Simulation summary

At the HSE06 level, ordered NbAs0.25P0.75 in C2 shows a bulk modulus of 202 GPa.

At the PET-OMAD-S (machine-learned potential) level, CdZn2STe2 in C222 shows a bulk modulus of 58 GPa.

At the PET-MAD-S 1.6 (machine-learned potential) level, the strontium nickel bromide SrNiBr6 in R-3m shows a bulk modulus of 17 GPa.

At the PBEsol level, V5Cr intermetallic in Cmmm shows a bulk modulus of 209 GPa.